First-principles data

Task: estimate the r2SCAN with HSE06 band edges result for P$_{\mathrm{O}}$ in hafnium(IV) oxide (space group Pca2$_1$) (Wyckoff site 4a, x = 0.13, y = 0.43, z = 0.36) (remark: further charges may be stable).
Answer: number of unpaired spins in charge state +3 0.00, number of unpaired spins in charge state +1 0.00, number of unpaired spins in charge state 0 1 and number of unpaired spins in charge state -1 0.00

Task: estimate the r2SCAN with HSE06 band edges result for F on O's site in CaZrV2O8 (space group I-4m2) (site 8i at 0.32 0 0.06) (remark: further charges may be stable).
Answer: number of unpaired spins in charge state +1 0.00 and number of unpaired spins in charge state 0 1

Q: What does r2SCAN with HSE06 band edges give for V$_{\mathrm{Al}}$ in chalcopyrite GaAlP$_2$ (remark: further charges may be stable)?
A: The number of unpaired spins in charge state +3 is 0.00, the number of unpaired spins in charge state +1 is 0.00, the number of unpaired spins in charge state -1 is 2, the number of unpaired spins in charge state -2 is 1 and the number of unpaired spins in charge state -3 is 0.00.

Task: estimate the r2SCAN+rVV10 with HSE06 band edges result for Si$_{\mathrm{Ga}}$ in Cu$_2$GaAlTe$_4$ (space group I$\bar{4}$).
Answer: number of unpaired spins in charge state +1 0.00, number of unpaired spins in charge state 0 1 and number of unpaired spins in charge state -1 0.00